Calculated properties

non-crystalline GeSe2, one Ne atom, at one cell's bottleneck, centred 2.06 Å from the nearest atom of the undisturbed glass, closest contact Ne to Se 2.75 Å by transition-state theory on r2SCAN+rVV10 (remark: not checked against measurements; a learned potential made the glass; the top is approximate, as no saddle converged; uncertain by an order of magnitude or more; a real film may be far more permeable) → log10 of the permeability in mol/(m s Pa) (that cell's, dilute gas, 25 °C) -21.9, log10 of the permeability in mol/(m s Pa) (that cell's, dilute gas, 200 °C) -18.9, log10 of the permeability in mol/(m s Pa) (that cell's, dilute gas, 400 °C) -17.3